First-principles data

We ran GGA-PBE on a freestanding sheet of Ga2I2P2Zn and found that its average nearest-neighbor distance is 2.437 Å, its vertical distance between the top and bottom atoms is 3.347 Å, its unit cell dimension a is 7.832 Å, its length of lattice vector b is 8.317 Å and its mean separation ⟨d⟩ between gallium and its 2 closest neighbors is 2.361 Å.